First-principles data

Within ωB97X-D3(BJ), gaseous Sr(OH)2 (name: dihydroxostrontium) is found to have a centre-to-ligand Sr–O distance of 2.177 Å and an angle O-Sr-O of 145 degrees.

gaseous Sr(dmamp)2 (dmamp: 1-dimethylamino-2-methyl-2-propoxo) was studied in PBE0-D3(BJ), where its d(Sr-O), centre to ligand equals 2.246 Å, its d(Sr-N), centre to ligand equals 2.674 Å, its intrinsic atomic orbital partial charge on the central strontium equals 1.84 e and its net Bader charge on the Sr center equals 1.61 e.

Within ωB97X-D3(BJ), gaseous Sr(O2CH)2 (name: bis(formato)strontium) is found to have a centre-to-ligand Sr–O distance of 2.453 Å, a smallest angle between two Sr–O bonds at the same Sr atom of 54 degrees and a maximum O–Sr–O valence angle of 143 degrees.